Simulation summary

formula & space group & functional & result \\
\hline
Ni$_3$Te$_4$ & C2/m, monoclinic & r²SCAN & mean Bader basin volume (Ni) 12.4 Å³; mean Bader basin volume (Te) 26.4 Å³ \\
C2H8CaN8O6 & C2/c & r2SCAN+rVV10 & mean Bader basin volume (Ca) 11.7 Å³; mean Bader basin volume (C) 7.6 Å³; mean Bader basin volume (O) 16.5 Å³; mean Bader basin volume (N) 11.2 Å³; mean Bader basin volume (H) 1.9 Å³ \\
Nb$_2$VFe & P4/mmm, tetragonal & r²SCAN & mean Bader basin volume (Nb) 16.1 Å³; mean Bader basin volume (V) 12.4 Å³; mean Bader basin volume (Fe) 15.3 Å³ \\
La$_3$MgPt$_2$AuIn$_2$ & Amm2, orthorhombic & r²SCAN & mean Bader basin volume (La) 22.5 Å³; mean Bader basin volume (Mg) 7.7 Å³; mean Bader basin volume (Pt) 31.8 Å³; mean Bader basin volume (Au) 31.8 Å³; mean Bader basin volume (In) 24.1 Å³ \\
Sc2Pd6Al & R-3m & r²SCAN & mean Bader basin volume (Sc) 11.4 Å³; mean Bader basin volume (Pd) 20.4 Å³; mean Bader basin volume (Al) 5.4 Å³ \\
Tb2B2C3 & Cmmm & r²SCAN & mean Bader basin volume (Tb) 15.9 Å³; mean Bader basin volume (B) 8.2 Å³; mean Bader basin volume (C) 11.5 Å³ \\
Cu$_{12}$VAs$_3$S$_{16}$ & R3c, rhombohedral & r²SCAN & mean Bader basin volume (Cu) 13.4 Å³; mean Bader basin volume (V) 9.2 Å³; mean Bader basin volume (As) 15.3 Å³; mean Bader basin volume (S) 22.7 Å³ \\
Y$_2$IrSi & P2$_1$/m, monoclinic & r²SCAN & mean Bader basin volume (Y) 16.2 Å³; mean Bader basin volume (Ir) 31.3 Å³; mean Bader basin volume (Si) 24.8 Å³ \\
BaRhF$_5$ & P2$_1$2$_1$2$_1$, orthorhombic & r²SCAN & mean Bader basin volume (Ba) 23.0 Å³; mean Bader basin volume (Rh) 11.7 Å³; mean Bader basin volume (F) 12.9 Å³ \\
Fr$_4$CdNi$_3$F$_{12}$ & R-3m, rhombohedral & r2SCAN+U & mean Bader basin volume (Fr) 34.6 Å³; mean Bader basin volume (Cd) 14.4 Å³; mean Bader basin volume (Ni) 8.9 Å³; mean Bader basin volume (F) 13.9 Å³ \\
GdYRh$_2$Ga & Imm2, orthorhombic & r²SCAN & mean Bader basin volume (Gd) 18.0 Å³; mean Bader basin volume (Y) 15.7 Å³; mean Bader basin volume (Rh) 24.2 Å³; mean Bader basin volume (Ga) 18.5 Å³ \\
KCeInSe$_3$ & P2$_1$/m, monoclinic & r2SCAN+rVV10 & mean Bader basin volume (K) 22.4 Å³; mean Bader basin volume (Ce) 20.4 Å³; mean Bader basin volume (In) 24.6 Å³; mean Bader basin volume (Se) 38.9 Å³ \\
Hf2Mn7 & C2 & r²SCAN & mean Bader basin volume (Hf) 15.4 Å³; mean Bader basin volume (Mn) 15.6 Å³ \\
K5TaO5 & C2/c & r²SCAN & mean Bader basin volume (K) 19.7 Å³; mean Bader basin volume (Ta) 11.0 Å³; mean Bader basin volume (O) 18.2 Å³ \\
C14 YRu$_2$ & - & r²SCAN & mean Bader basin volume (Y) 14.2 Å³; mean Bader basin volume (Ru) 19.3 Å³ \\
Rb$_3$KAu$_2$As$_2$ & Pm, monoclinic & r2SCAN+rVV10 & mean Bader basin volume (Rb) 28.5 Å³; mean Bader basin volume (K) 23.2 Å³; mean Bader basin volume (Au) 32.6 Å³; mean Bader basin volume (As) 37.1 Å³ \\